First-principles data

We ran DFT (LDA) on the (11-20) surface of Al3P2As (space group P3m1, no. 156) (7.8 Å film) and found that its valence band maximum below the vacuum level is 5.72 eV.
When a (100) film of AlAu (about 13 Å thick, with Sn for the outermost Al) is calculated with DFT-PBE (remark: doubtful), the density of states within about 0.2 eV of the Fermi energy is 0.372 states/eV per atom.
We ran DFT-PBE on Hf substituting for Ti in ZrTiN2 (space group P-6m2) (11.1% Hf) and found that its density of states within about 0.4 eV of the Fermi energy is 0.294 states/eV per atom.
When Cl substituting for Se (6-fold site) in a sheet of LiSbSe2 (1 in 16) is calculated with DFT-PBEsol, the a-axis lattice constant is 3.994 angstrom, the thickness d from the bottommost to the topmost atom is 8.532 angstrom, the mean distance between the dopant and its 6 nearest neighbours is 2.929 angstrom and the relative change in area per atom is 1.570 %.
We ran DFT-r2SCAN on neutral V_Ni (site 4 of 5) in Ni5Pt3Si8 (space group Pm, no. 6) (32-atom cell, from the pure elements) (remark: doubtful: it includes the strain energy of another functional's geometry) and found that its formation enthalpy is 2.00 eV.
When Ta_Th in Sc3ThAs4 (space group Pm-3m, no. 221) (1 in 4) is calculated with TPSS (remark: doubtful: it includes the strain energy of another functional's geometry), the energy of substitution is 1.61 eV.
When a sheet of BiMnSbTe4 (space group R3m, no. 160) (1 layer) is calculated with DFT (LDA) (remark: doubtful), the electron affinity (EA) is 4.14 eV.
We ran AM05 on Hf2NO (space group R-3m, no. 166) and found that its density of states within about 0.4 eV of the Fermi energy is 0.377 states/eV per atom.